| Compound | Space group | System | Functional | Remark | Result | experimental value |
|---|---|---|---|---|---|---|
| AlGaO₃ | Cm | - | HSE06 hybrid DFT | - | lattice constant a 15.96 Å; lattice constant b 3.068 Å; lattice constant c 6.129 Å | - |
| K2TeBr4I2 | C2/m | - | r2SCAN+SOC | doubtful: it includes the strain energy of another functional's geometry | formation energy -1.17 eV/atom | - |
| V3CrMn | Cmcm | (001) surface, 8.1 Å film | r2SCAN+rVV10 | - | surface energy 3.48 J/m2 | - |
| ordered Hf₀.₅Ti₀.₅FeIrGa | P-4m2 | neutral Hf antisite on the Fe site, 32-atom cell, from the pure elements | GGA-PBEsol | - | formation energy 1.81 eV | - |
| Li2In2STe3 | C2 | I substituting for Te (site 1 of 2), 1 in 12 | HSE06 hybrid DFT | - | calculated widest gap near the Fermi level 1.826 eV; calculated gap between filled and empty levels 0.000 eV | - |
| AlPSe3 | R3 | sheet, 2 layers | r2SCAN+D3(BJ) | doubtful | electron affinity 3.76 eV | - |
| Ti5Se4 | I4/m | - | WC | - | density of states within about 0.4 eV of the Fermi level 0.786 states/eV per atom | - |
| AuCu4 | I4/mmm | (110) surface, 7.7 Å film | HSE12s | - | calculated band gap 0.00 eV | - |
| ordered YNiAl₀.₅Ga₁.₅ | Cm | - | r2SCAN+rVV10 | - | density of states within about 0.4 eV of the Fermi level 0.393 states/eV per atom; energy of mixing from YNiGa2 and YNiAl2 in the Cmcm structure -0.620 meV/atom | - |
| ordered YIn₀.₅Al₀.₅N₂ | Pm | neutral Y vacancy (site 1 of 2), 32-atom cell | HSE06 hybrid DFT | - | calculated gap between filled and empty levels 0.802 eV; net spin moment of the cell 3 μB; largest spin moment on one atom 0.630 μB | - |
| MgZn4Se5 | I-4 | (100) surface, 13.5 Å film | r2SCAN meta-GGA | - | calculated band gap 1.66 eV | - |
| KNbO₃ (potassium metaniobate) | Pm | substitutional Hf impurity at the K site, 1 in 6 | r2SCAN+D3(BJ)-ATM | - | substitution energy 0.38 eV | - |
| CdS (cadmium monosulfide) | R3m | (11-20) face, 6.2 Å film | r2SCAN meta-GGA | - | electron affinity 3.90 eV | CdS (P63mc): electron affinity 4.5 eV (approximate value) |
| Al₃Sc₅ | P4/mmm | neutral He interstitial defect, 32-atom cell, Sc-rich | mBEEF | doubtful: it includes the strain energy of another functional's geometry | formation energy 1.91 eV | - |
| SnGe5 | P63mc | P substituting for Ge (site 4 of 5), 1 in 40 | HSE06 hybrid DFT | doubtful: it includes the strain energy of another functional's geometry | substitution energy 0.53 eV | - |
| Mn₂Rh₃Sb | P-3m1 | - | GGA-PBEsol | - | elastic constant C13 129.0 GPa; elastic constant C33 333.8 GPa; elastic constant C44 37.33 GPa; largest spin moment on one atom 3.804 μB; Poisson's ratio (Hill average) 0.415; longitudinal speed of sound in a polycrystal 4.868 km/s | - |